When an intermediate complex in the gas-phase oxidative addition reaction of RuCl₂(CO)₂ with SiH₂Cl₂ yielding RuH(SiHCl₂)Cl₂(CO)₂ (spin multiplicity 1, containing both the breaking and the forming bonds) is calculated with PBE0-D3(BJ)//ωB97X-D3(BJ) (remark: not checked against measurements), the enthalpy at 298 K relative to the separated reactants is -75.7 kJ/mol. We ran r2SCAN on an aluminum monovacancy in rhombohedral perovskite LaAlO₃ (M_tot = 2 μ_B at q = +1, M_tot = 1 μ_B at q = 0, metastable state at q = 0) (remark: the same atoms are lower as another defect; such values missed their lab check) and found that its effective phonon energy (charge +1, along the +1/0 configuration coordinate) is 17 meV, its relaxation energy (charge 0, from the geometry of charge +1) is 0.98 eV, its Huang Rhys factor (charge 0, from the geometry of charge +1) is 29, its effective phonon energy (charge 0, along the +1/0 configuration coordinate) is 27 meV and its emission width at 0 K (electron capture at charge +1) is 0.48 eV. We ran PBEsol on the Al-site vacancy at the Al/Ru-terminated surface of the Os₂Al₃-type Ru₂Al₃(110) slab (ideal bulk-truncated surface) (remark: the same calculation in r2SCAN missed its lab check on pure metals' adatoms; its lowest form is Ru vacancy plus Ru on Al's site; this ideal face wouldn't be stable in equilibrium; uses lower magnetic states in which it wasn't relaxed) and found that its migration barrier (along [-110]) is 0.79 eV, its activation energy of diffusion, formation plus migration (along [-110], stoichiometric crystal at 300 °C) is 2.39 eV, its migration barrier counted from the lowest metastable state on its path (along [-110]) is 0.38 eV, its migration barrier (across [-110]) is 1.60 eV, its activation energy of diffusion, formation plus migration (across [-110], stoichiometric crystal at 300 °C) is 3.21 eV and its migration barrier counted from the lowest metastable state on its path (across [-110]) is 1.19 eV. When the gas-phase dissociative ionization e⁻ + SiF2(SMe) → SiF2 + SMe⁺ (rearranged) + 2 e⁻ is calculated with ωB97M-V//ωB97X-D3(BJ) (remark: not checked against measurements), the thermochemical threshold energy at 0 K is 9.31 eV. We ran r²SCAN on HSE06 geometries on a nitrogen atom occupying an oxygen lattice site adjacent to a scandium atom occupying a zirconium lattice site in m-ZrO₂ (net charge -1, electron spin 1/2, host O site with 4 bonds to Zr averaging 2.21 Å, symmetry close to C1) (remark: this charge is never the stable one) and found that its net spin on all the N atoms is 0.78 electrons, its net spin on all the O atoms is 0.21 electrons, its net spin on all the Sc atoms is 0.02 electrons and its net spin on all the Zr atoms is -0.02 electrons. When the cleavage of the Ti–O bond by H₃PO₄ in water for the Ti(OH)₃-OTi(OH)₃ cluster model of TiO₂ (extra explicit waters: 2, etchant: 1 M, path: new group binds to the metal first) is calculated with ωB97M-V/C-PCM//B3LYP-D4 (remark: this method missed its lab check; B3LYP-D4 and ωB97M-V disagree, so the saddle may be misplaced; the metal has fewer neighbors than in many solids, so may react far more easily than its film; the metal may hold too few waters; ωB97M-V's barriers on metals are below measured ones; forms with a further bridge, which can be much lower, were left out), the Gibbs energy barrier at 25 °C (largest rise from the reactants or any minimum reached first, even off the path) is 51.0 kJ/mol and the log10 of the Eyring rate per bond in s⁻¹ (25 °C, 1 mol/L of etchant) is 3.9. We ran HSE06+D3(BJ) on a twofold-coordinated O with a dangling bond (bonded to two Hf) near the a-HfO₂/monolayer-MoS₂ interface (1.2 Å into the amorphous HfO2 from interface 1, total charge 0, reaction: O-H → bare O + H on a nearby anion) (remark: one path at one site in one model; not checked against measurements) and found that its forward barrier is 0.94 eV, its reverse barrier is 0.16 eV and its reaction energy (final less initial state) is 0.78 eV. When the reaction Ru(C2H5)Cp(CO)2* → Ru(C2H5)(CO)2* + (Cp)* on Ru(0001) precovered with 5.0 O per nm² (1.59 nm² of surface per periodic cell) is calculated with harmonic transition-state theory on RPBE//rev-vdW-DF2 (remark: the barrier may be too high, as the path starts above the reactants' lowest state; DFT didn't follow the whole path; may be too fast, as any rise to the separated fragments isn't counted; the reactant is unbound in this method, so this means little), the log10 of the forward rate constant in s⁻¹ (200 °C) is 0.8, the log10 of the forward rate constant in s⁻¹ (300 °C) is 2.8 and the log10 of the forward rate constant in s⁻¹ (400 °C) is 4.3. We ran r²SCAN-D4//ωB97X-D3(BJ) on the gas-phase dissociative ionization e⁻ + Y(iPr)Cl2 → Y(iPr)Cl + Cl⁺ + 2 e⁻ (remark: not checked against measurements) and found that its thermochemical threshold energy at 0 K is 18.40 eV. When a Si dangling bond (backed by three C) with N in place of the Si near the interface of SiO2 on the polar faces of 4H-SiC (model 2) (interface 1 (SiO₂ on the silicon face, (0001), of 4H-SiC), 0.8 Å into the 4H-SiC) is calculated with HSE06 (remark: one site in one model), the net spin moment (charge state 0) is 0.00 μB, the length of the N atom's shortest bond, to C (charge state 0) is 1.562 Å and the intrinsic atomic orbital (IAO) charge of the N atom (charge state 0) is -0.25 e. When an ordered monolayer of the carboxylic acid C9H18O2 (R-COOH → RCOO* + ½ H2, R = octyl) on clean Al(111) (4.84 molecules/nm², 1 per cell) is calculated with BEEF-vdW on rev-vdW-DF2 geometries (remark: not checked against measurements), the work function of the uncoated surface is 4.32 eV. When interstitial Ti in monoclinic As2Se3 (P21/c) (with the pure elements as reservoirs) is calculated with HSE06 (remark: a lower state may be missing; a hybrid suits this metal reservoir poorly; not checked against measurements), the most stable charge with Fermi level in mid gap is 2 e. When a Zn atom (bonded to 4 O; 2.82 Å from the defect) at an O vacancy with one H 2.6 Å away (charge -1; as H on metal; the missing O was bonded to 3 In and 1 Zn; the metals nearest to the vacant site are In at 1.8 Å, Zn at 2.3 Å, In at 2.3 Å, In at 2.6 Å and Zn at 2.8 Å) in amorphous In-Ga-Zn-O (In:Ga:Zn = 2:1:3) is calculated with HSE06 on r²SCAN geometries (remark: such values missed their lab check; a learned potential made the glass; it may ionize in a larger cell; metals trap two of the electrons, and in HSE06 such forms are almost never as stable as charge +1), the quadrupole coupling C_Q of ⁶⁷Zn is 19.7 MHz. We ran HSE06 on Si-doped t-Hf₀.₂₅Zr₀.₇₅O₂ (P42/nmc, 3.12% Si on cation sites) (0 GPa, Zr₂₄Hf₇SiO₆₄ quasirandom supercell, single configuration) (remark: not checked against measurements) and found that its theoretical band gap (counting any defect levels) is 5.8 eV. We ran r2SCAN on a Ga atom (bonded to 4 O; 3.51 Å from the defect) at an O vacancy holding one H (charge +1; as H on metal; the missing O was bonded to 1 In, 2 Ga and 1 Zn; nearest metals Ga at 1.9 Å, In at 2.4 Å, Zn at 2.5 Å, Ga at 2.6 Å and Ga at 3.5 Å) in amorphous In-Ga-Zn-O (In:Ga:Zn = 3:2:1) (remark: not checked against measurements; a learned potential made the glass; without the cell's charged background, about 0.2 eV higher per unit of positive charge; with the core hole its sign may differ) and found that its initial-state Ga 1s binding-energy shift (relative to its element's mean in the defect-free film) is 0.33 eV and its initial-state Ga 1s binding-energy shift (relative to the same atom without the defect) is 0.20 eV. We ran r2SCAN on S on N's site next to a vacancy of Ga in wurtzite GaN (P63mc) (in its lowest form at each charge) (remark: not checked against measurements) and found that its lowest principal value of the elastic dipole (positive if it expands the crystal) (charge 0) is 7.6 eV, its middle principal value of the elastic dipole (positive if it expands the crystal) (charge 0) is 11.6 eV and its highest principal value of the elastic dipole (positive if it expands the crystal) (charge 0) is 13.7 eV. We ran r2SCAN on MgF2 (P42/mnm) (rutile-type structure, in tension along [001], other stresses relaxed) and found that its transverse strain (along [100], at 15% tensile strain) is -3.5 % and its transverse strain (along [100], at 17.5% tensile strain) is -4.0 %. We ran binary-encounter-Bethe (BEB) theory on G0W0 levels//ωB97X-D3(BJ) on gaseous SiMe2I2 (name: diiododimethylsilane) (remark: not checked against measurements) and found that its electron-impact ionization rate coefficient (Maxwellian electrons, kT = 2 eV) is 9.3e-16 m³/s, its electron-impact ionization rate coefficient (Maxwellian electrons, kT = 3 eV) is 6.8e-15 m³/s, its electron-impact ionization rate coefficient (Maxwellian electrons, kT = 5 eV) is 3.9e-14 m³/s and its electron-impact ionization rate coefficient (Maxwellian electrons, kT = 10 eV) is 1.7e-13 m³/s. When a Si atom (in C6H15O3Si; bonded to 3 O, and to O of the surface) of reacted Si(OEt)4 (split into C6H15O3Si (on Hf and O) and C2H5O (on Hf)) on bare m-HfO₂(001) surface (adsorbed at a surface density of 0.95 × 10¹⁴ per cm²) is calculated with HSE06 ΔSCF on r²SCAN+rVV10 geometries (remark: its lab check passed, but had no case like this; the surface is metastable, as it has a lower form; other products may be lower), the core-level Si 2p3/2 binding energy (from the vacuum level of the adsorbate-free surface, calibrated to one measured line) is 108.92 eV. When SiH₂I₂ on unpassivated In₀.₅Ga₀.₅As(110) (adsorbed without dissociation, 0.69/nm²) is calculated with RPBE-D3//r²SCAN+rVV10 (remark: the same calculation in r2SCAN+rVV10 missed its lab check; the alloy is an ordered stand-in; at best metastable, as a reacted form is lower in r2SCAN+rVV10), the adsorption energy (negative if bound) is -0.75 eV. We ran HSE06 on r²SCAN geometries on diamond (Fd-3m) with 0.781% of the C atoms replaced by Si (1.4×10²¹ cm⁻³) (periodic neutral impurities, r2SCAN lattice of the undoped host, spin-orbit coupling neglected) (remark: this method missed its lab check) and found that its theoretical change in the band gap on doping (between the host-like band edges) is -0.102 eV. We ran r2SCAN on Ti diffusion along the Σ13 (510)[001] symmetric tilt grain boundary in bcc Mo (remark: this method missed its lab check) and found that its energy of the substitutional Ti above the most stable state of Ti there is 0.00 eV, its energy of the pair of substitutional Ti and a vacancy on Mo sites above the most stable state of Ti there is 1.24 eV and its energy of the Ti interstitial or interstitialcy above the most stable state of Ti there is 1.53 eV. When the reaction O-AlMeCl* + N2O → O-AlCl(OMe)* + N2 (oxidant's insertion; following O-H* + AlMe2Cl → O-AlMeCl* + CH4; the grafted Al is bonded to one O and two OH of the surface) on hydroxylated α-Al2O3(0001), with 15.3 bridging OH per nm² (1.37 nm² cell) is calculated with rev-vdW-DF2//r²SCAN+rVV10 (remark: not checked against measurements), the activation barrier (from the adsorbed state) is 1.48 eV, the transition-state energy (relative to the separated reactants) is 1.15 eV, the reverse barrier (from the adsorbed products) is 4.62 eV and the overall barrier (largest rise from any state to a later one, desorption included) is 1.48 eV. We ran r²SCAN+rVV10 on one adsorbed gold atom at a step with a triangular microfacet (B type) on the (0001) surface of magnesium (remark: this method missed its lab check on metal adatoms; one such structure, met by chance) and found that its adsorption energy from the free atom, once it has entered or rearranged the surface is -4.792 eV. We ran PBEsol on rutile-type TiO₂ with 1 Be and 2 Sb substituted on the Ti sublattice per 16-formula-unit cell (lowest in energy of the arrangements tried, cell shape and volume relaxed, space group P1) (remark: not checked against measurements; the rutile cell is partly reconstructed; the rutile cell can't hold a distortion that may lower it) and found that its lowest zone-center optical phonon (48-atom cell, no LO-TO splitting) is 61 cm-1 and its highest zone-center optical phonon (48-atom cell, no LO-TO splitting) is 859 cm-1. When an additional O atom in a-Ni₅₀Ta₅₀ (in one cell, at the highest saddle of the easiest endless path, with nearby atoms Ni 1.88, Ta 2.05, Ta 2.07, Ta 2.15, Ta 2.59 Å away) is calculated with r2SCAN (remark: a learned potential made the glass), the Bader charge of O is -1.25 e, the rough partial volume of O is 7.2 Å³ and the largest displacement of a host atom (one of Ni) is 0.63 Å. When interstitial H near the interface of HfO2/SiO2 on Si(001) (model 2) (0.6 Å into the Si from interface 4, the lower (001) face of Si against SiO2, bonded to 1 O at charge +1, bonded to 1 Hf + 1 Si at charge -1) is calculated with HISS (remark: one site in one model; one charge is only metastable; its depth differs with its charge; the same calculation in HSE06 missed its lab check), the transition level above valence band of Si (+1/0) is 2.10 eV. We ran PBEsol on rescaled r²SCAN geometries on a phosphorus interstitial defect in TaSi₂ (P6₂22) (1 bar P2 atmosphere, in the absence of compound formation) (remark: not checked against measurements) and found that its log10 of the solubility in P atoms per host atom (100 °C) is -43.9, its log10 of the solubility in P atoms per host atom (400 °C) is -26.7 and its log10 of the solubility in P atoms per host atom (800 °C) is -18.7. We ran LAK on r²SCAN geometries on a Zn atom (bonded to 4 O; 1.88 Å from the defect) at an O vacancy (charge +2; the missing O was bonded to 1 In and 3 Zn; nearest metals Zn at 1.9 Å, Zn at 2.3 Å, Zn at 2.4 Å, In at 2.5 Å and In at 3.3 Å) in amorphous indium-zinc oxide (2:1 In:Zn) (remark: such values missed their lab check; a learned potential made the glass) and found that its quadrupole coupling C_Q of ⁶⁷Zn is 22.9 MHz. We ran LAK on r²SCAN geometries on P-4m2 InAlP₂ with 6.8×10²⁰ Be atoms/cm³ occupying 6.25% of the In positions (ordered alloy, neutral dopants in a periodic supercell, undoped r2SCAN lattice parameters, without SOC) (remark: not checked against measurements) and found that its Fermi level below the valence band edge is 0.188 eV and its Fermi level below the conduction band edge is 2.523 eV. When a rhodium atom occupying a vanadium lattice site in V₂N (P3̄1m) is calculated with optB86b-vdW on r²SCAN geometries (remark: not checked against measurements), the solution energy (against bulk Rh and bulk V) is 2.27 eV. When the reaction Si-O-H* + Ti(OMe)4 → Si-O-Ti(OMe)3* + MeOH (next cycle's ligand exchange; following O-H* + SiCl4 → O-SiCl3* + HCl and then O-SiCl3* + H2O → O-SiCl2(OH)* + HCl and then O-SiCl2(OH)* + H2O → O-SiCl(OH)2* + HCl and then O-SiCl(OH)2* + H2O → O-Si(OH)3* + HCl; the grafted Si is bonded to one O of the surface) on α-cristobalite SiO₂(101) slab with 4.9 single Si–OH groups per square nanometer of surface (calculated in a cell of 1.63 square nanometers) is calculated with RPBE//r²SCAN+rVV10 (remark: not checked against measurements), the adsorption energy before reaction (negative if bound) is 0.13 eV, the reaction energy (from the separated reactants to the separated products) is 0.18 eV, the reaction energy (from the separated reactants to the separated products, at the best site found) is 0.41 eV, the reaction energy (from the separated reactants to the adsorbed products, before desorption) is 0.14 eV and the desorption energy of the gaseous product is 0.04 eV.